First-principles data

compound  system  method  remark  result
ScF3(100) surface at a six-coordinate site  reaction Sc(Me2amd)2* + F* + H(Me2amd)(g) → Sc(Me2amd)3* + HF(g) (Me2amd = N,N'-dimethylacetamidinate) at a top Sc atom (originally bonded to 6 F), 1.62 nm² cell  HSE06-D3(BJ)//r2SCAN+rVV10  not checked against measurements; a state may be metastable  ligand uptake energy (negative = exothermic) 1.41 eV
SiF2CH3 on Si/Ti-terminated Ti5Si3(0001)  -  rev-vdW-DF2  this method missed its lab check; the program warned about an electronic state  formation energy (gas-phase reference states: CH4, SiH4, HF, H2) -4.15 eV
reaction Co(acac)2* → Co(CH3C(O)CHC(CH2)O)(acac)* + H* on Si-terminated CoSi2(111) precovered with 2.7 acac per nm²  1.49 nm² cell, acac: acetylacetonate  harmonic transition-state theory on optB88-vdW//rev-vdW-DF2  the same calculation in rev-vdW-DF2 missed its lab check on clean surfaces' barriers; an adsorbed state may be short-lived; the barrier may be far too high, as the path may not begin at the reactant's lowest pose; the surface itself rearranges; the layer rearranges into a higher form than its reference, and a lower one may exist; the search may have missed a lower arrangement of the layer; may be too fast, as any rise to the separated fragments isn't counted  log10 of the forward rate constant in s⁻¹ at 200 °C -6.2; log10 of the forward rate constant in s⁻¹ at 300 °C -2.9; log10 of the forward rate constant in s⁻¹ at 400 °C -0.6
the transition state of the gas-phase protolysis Ru(OH)Cl3 + H2O → Ru(OH)2Cl2 + HCl  singlet path  ωB97X-D3(BJ)  -  imaginary frequency magnitude 1075 cm^-1; sum of Hirshfeld charges on the atoms of the first reactant -0.13 e